Calculated properties

Nb4 Rh1(0001) surface in No. 166, 13.8 Å slab by HSE06 => vacuum work function 3.8 eV
vanadium digermanide (VGe₂) in No. 180, (112̄0) surface, 4.0 Å slab by PBEsol => vacuum work function 4.5 eV